First-principles data

r2SCAN run on diamond-cubic Ge in Fd-3m, C on Ge's site next to Sb on Ge's site, at the measured lattice, charge +1 (remark: such values missed their lab check; one k-point can split like atoms by about 0.3 eV) finished: ΔEB(Ge 2p) relative to the perfect crystal (initial state, mean of 3 atoms 2.7 Å from the defect centre) = 0.64 eV, ΔEB(Ge 2p) relative to the perfect crystal (initial state, mean of 3 atoms 3.3 Å from the defect centre) = 0.48 eV, ΔEB(Ge 2p) relative to the perfect crystal (initial state, mean of 5 atoms 4.0 Å from the defect centre) = 0.24 eV, ΔEB(Ge 2p) relative to the perfect crystal (initial state, mean of 3 atoms 4.8 Å from the defect centre) = 0.18 eV, ΔEB(Ge 2p) relative to the perfect crystal (initial state, mean of 2 atoms 5.2 Å from the defect centre) = 0.27 eV
r2SCAN run on tetragonal germanium(IV) oxide, (V_O–V_O) defect complex, charge 0 (remark: such values missed their lab check) finished: Ge 2p binding energy shift relative to defect-free bulk in the initial-state approximation (single atom 1.3 Å from the defect centre) = -0.15 eV, Ge 2p binding energy shift relative to defect-free bulk in the initial-state approximation (single atom 1.4 Å from the defect centre) = -0.54 eV, ΔEB(O 1s) relative to the perfect crystal (initial state, mean of 2 atoms 2.3 Å from the defect centre) = 0.07 eV, ΔEB(O 1s) relative to the perfect crystal (initial state, mean of 2 atoms 2.4 Å from the defect centre) = -0.17 eV, Ge 2p binding energy shift relative to defect-free bulk in the initial-state approximation (single atom 3.1 Å from the defect centre) = -0.09 eV, O 1s binding energy shift relative to defect-free bulk in the initial-state approximation (single atom 3.1 Å from the defect centre) = -1.02 eV
r2SCAN run on zinc-blende GeSi, (H_i–O_i) defect complex, an ordered alloy, charge +1 (remark: such values missed their lab check; one k-point can split like atoms by about 0.3 eV) finished: Ge 2p BE shift vs. defect-free bulk in the initial-state approximation (single atom 3.8 Å from the defect centre, higher-valued of 2 environments at this distance) = 0.32 eV